r2SCAN+rVV10 predicts that palmierite-type barium orthovanadate (0001) covered by trigonal zirconium diselenide (0001) has a work of separation per unit area of 0.274 J m-2, a shortest distance across the interface of 3.28 Å and an interfacial dipole of 0.799 eV.
r2SCAN+rVV10 predicts that hexagonal tungsten diselenide (0001) covered by rhombohedral RbLuS2 (10-14) has a work of separation per unit area of 0.329 J m-2, a shortest distance across the interface of 3.51 Å and an interfacial dipole of -0.288 eV.
r2SCAN+rVV10 predicts that cubic indium arsenide (100) covered by tetragonal bismuth oxychloride (001) has a work of separation per unit area of 0.222 J m-2, a shortest distance across the interface of 3.25 Å and an interfacial dipole of -0.188 eV.
r2SCAN+rVV10 gives Cmcm NiB(010) on F-43m GaN(100) (remark: this method failed a lab check: work of separation) a work of separation per unit area of 3.65 J m-2.
r2SCAN+rVV10 predicts that trigonal silicon nitride (10-10) covered by hexagonal technetium (0001) (remark: this method failed a lab check: work of separation) has a work of separation per unit area of 3.16 J m-2.
r2SCAN+rVV10 predicts that I4/mmm NbGa3(112) on P4/nmm WO3(001), fit 2 (remark: this method failed a lab check: work of separation) has a work of separation per unit area of 1.33 J m-2.
r2SCAN+rVV10 gives tetragonal InGaSb2 (100) [zincblende (110)] covered by Fe2P-type palladium silicide (10-10) (remark: this method failed a lab check: work of separation) a work of separation per unit area of 1.55 J m-2.
r2SCAN+rVV10 gives cubic gallium arsenide (100) covered by cubic magnesium selenide (100), fit 2 a work of separation per unit area of 0.926 J m-2, a shortest distance across the interface of 2.71 Å and an interfacial dipole of -0.799 eV.
r2SCAN+rVV10 predicts that titanium dioxide (100) [P4_2/mnm] covered by face-centered cubic aluminum (111) (remark: this method failed a lab check: work of separation) has a work of separation per unit area of 1.15 J m-2.
r2SCAN+rVV10 predicts that orthorhombic Sr2Sn (001) covered by tetragonal yttrium disilicide (001) (remark: this method failed a lab check: work of separation) has a work of separation per unit area of 1.26 J m-2.
r2SCAN+rVV10 gives tetragonal CdZnTe2 (100) [zincblende (110)] covered by cubic strontium telluride (100) a work of separation per unit area of 0.282 J m-2, a shortest distance across the interface of 3.05 Å and an interfacial dipole of -0.869 eV.
r2SCAN+rVV10 predicts that tetragonal copper indium diselenide (110) covered by tetragonal silver indium sulfide (110), fit 2 has a work of separation per unit area of 1.12 J m-2, a shortest distance across the interface of 2.27 Å and an interfacial dipole of 0.213 eV.
r2SCAN+rVV10 gives Fm-3m Au(111) on I4/mmm KAgO(110), fit 2 (remark: this method failed a lab check: work of separation) a work of separation per unit area of 0.690 J m-2.
r2SCAN+rVV10 gives nickel (111) in contact with Zr-terminated strontium zirconate (101) (remark: this method failed a lab check: a work of adhesion's change between two substrates) an interface separation energy of 1.54 J m-2, a work of adhesion (limited to the metal's work of cohesion) of 1.54 J m-2 and a contact angle (CA) of 112 degrees.
r2SCAN+rVV10 predicts that Fm-3m Au(111) on P21212 Pd7Se4(100) has a work of separation per unit area of 1.84 J m-2, a shortest distance across the interface of 2.65 Å and a work function of the film minus that of the substrate of 0.331 eV.
r2SCAN+rVV10 predicts that F-43m CdTe(110) on P213 OsSi(110) has a work of separation per unit area of 1.52 J m-2, a shortest distance across the interface of 2.72 Å and an interfacial dipole of -1.32 eV.